| compound | space group | system | theory | remark | result | measured |
|---|---|---|---|---|---|---|
| zinc aluminum telluride (ZnAl2Te4) | I-42m, #121 | gap: G0W0, wavelength: 193, thickness: 500 | G0W0 from r2SCAN | - | theoretical G0W0 band gap to which the spectrum is shifted 2.77 eV | - |
| magnesium phosphide (Mg3P2) | P-3m1, #164 | - | G0W0 from r2SCAN | - | theoretical G0W0 band gap to which the spectrum is shifted 2.27 eV; theoretical E_g^QP (G₀W₀) 2.27 eV | Mg3P2 (Ia-3): band gap 1.6 eV (approximate value) |
| Li2Ca7Mg12P12S2 | P3m1 | gap: G0W0, wavelength: 589, thickness: 500 | G0W0 from r2SCAN | - | theoretical G0W0 band gap to which the spectrum is shifted 2.05 eV; theoretical E_g^QP (G₀W₀) 2.05 eV | - |
| ordered Ga0.75Al0.25Sb | I-42m, #121 | - | G0W0 from r2SCAN | - | theoretical G0W0 band gap to which the spectrum is shifted 1.14 eV; theoretical E_g^QP (G₀W₀) 1.14 eV | - |
| Sn6SiO8 | F-43m | - | G0W0 from r2SCAN | - | theoretical G0W0 band gap to which the spectrum is shifted 2.87 eV; theoretical E_g^QP (G₀W₀) 2.87 eV | - |
| GeSi2O6 | C2 | gap: G0W0, wavelength: 589, thickness: 500 | G0W0 from r2SCAN | - | theoretical G0W0 band gap to which the spectrum is shifted 7.95 eV | - |
| BeMg19Se19S | R3m, #160 | gap: G0W0, wavelength: 589, thickness: 500 | G0W0 from r2SCAN | - | theoretical G0W0 band gap to which the spectrum is shifted 1.71 eV; theoretical E_g^QP (G₀W₀) 1.71 eV | - |
| DyHfN2I | P3m1 | - | G0W0 from r2SCAN | 4f levels left out | theoretical G0W0 band gap to which the spectrum is shifted 2.65 eV; theoretical E_g^QP (G₀W₀) 2.65 eV | - |